DFT results

Q: What does PBE0-D3(BJ) give for the gas-phase reaction MoF2(OH)3 → MoF2(OH)2 + OH (remark: not checked against measurements)?
A: The bond dissociation enthalpy (BDE) at 298 K is 331.2 kJ/mol and the reaction entropy at 298 K and 1 bar is 170 J/(mol K).

Q: What does CCSD(T)//PBE0-D3(BJ) give for the gas-phase reaction TeH(OMe) → TeH + OMe (remark: not checked against measurements; spin-orbit coupling is treated only roughly)?
A: The bond dissociation enthalpy (BDE) at 298 K is 202.8 kJ/mol.

Task: estimate the CCSD(T)//PBE0-D3(BJ) result for the gas-phase reaction GaBr3(OH2) → GaBr3 + H2O.
Answer: bond dissociation enthalpy (BDE) at 298 K 70.3 kJ/mol

Q: What does PBE0-D3(BJ) give for the gas-phase reaction CoCl(CO)4 → CoCl(CO)3 + CO (remark: this method missed its lab check; a ground state's spin is unsure)?
A: The bond dissociation enthalpy (BDE) at 298 K is 23.8 kJ/mol and the reaction entropy at 298 K and 1 bar is 179 J/(mol K).